DFT results

Ta2WZrSi4 (tantalum tungsten zirconium silicide) (Pmm2, orthorhombic) was studied in TPSS, where its density of states within about 0.2 eV of the Fermi level equals 0.408 states/eV per atom. Hf2ZrSSe5 (P3m1, trigonal) was studied in PBE+D3(BJ), where its elastic constant C33 equals 47.11 GPa and its elastic constant C44 equals 14.08 GPa. ordered In0.75Ga0.25N (P-43m, cubic) was studied in HSE06 hybrid DFT, where its calculated smallest direct gap equals 1.000 eV. Ba2Fe2OS2F2 (I4/mmm, tetragonal) was studied in DFT (PBEsol), where its calculated band gap equals 0.00 eV. Within HSE06@PBE, Ba2CaCl6 (barium calcium chloride) (I4/mmm, tetragonal) is found to have a calculated band gap of 5.91 eV. WMn2P12 (C2/c) was studied in DFT (PBE), where its energy of formation equals -0.35 eV per atom. Pd3Ag3Sn2 (Pmm2) (+4.5% shear strain between [010] and [100]) was studied in DFT (PBE), where its density of states within about 0.2 eV of the Fermi level equals 0.403 states/eV per atom, its energy relative to the unstrained cell equals 2.699 meV/atom and its shear stress equals 1.135 GPa. Ga4P3N (P-43m, cubic) was studied in PET-MAD-S 1.6 (machine-learned potential), where its energy of formation equals -0.39 eV per atom.